zinc blende Al0.75Sc0.25N with C on 2.08% of the anion sites and O on 2.08% of the anion sites (stress-free, one quasi-random Al36Sc12CN46O cell) was studied in GGA-PBEsol (remark: not checked against measurements), where its lattice constant a equals 4.497 Å.